First-principles data

Q: What does HSE06-D3(BJ)//r2SCAN+rVV10 give for the reaction O-InMe2* + H2O2 → O-InMe(OMe)* + H2O (oxidant's insertion; following O-H* + InMe3 → O-InMe2* + CH4; the grafted In is bonded to one O and one OH of the surface) on α-cristobalite SiO₂(101) surface with 4.9 single silanol groups/nm² (lateral cell size 1.63 nm²) (remark: not checked against measurements)?
A: The adsorption energy before reaction (negative if bound) is -0.82 eV and the reaction energy (from the separated reactants to the separated products, at the best site found) is -3.33 eV.